At the r2SCAN level, Na₂GeReO₆ [#14] shows a volumetric mass density of 6.43 g/cm³, an energy relative to competing phases of 121 meV atom⁻¹, a cohesive energy of the solid of 4.87 eV/atom and a density of states at the Fermi energy of 0.14 per eV per atom.

According to r2SCAN, the vanadium rhodium germanide VRh₃Ge₂ [#11] has a volumetric mass density of 9.89 g/cm³, an energy relative to competing phases of 31 meV atom⁻¹, a cohesive energy of the solid of 5.31 eV/atom and a density of states at the Fermi energy of 0.63 per eV per atom.

According to r2SCAN+U, the sodium nickel oxide Na₂Ni₃O₆ [#12] has a volumetric mass density of 4.61 g/cm³ and an energy relative to competing phases of -4 meV atom⁻¹.

According to r2SCAN, CsLuSe2 [R-3m] has a volumetric mass density of 6.19 g/cm³, an energy relative to competing phases of -55 meV atom⁻¹ and a cohesive energy of the solid of 4.46 eV/atom.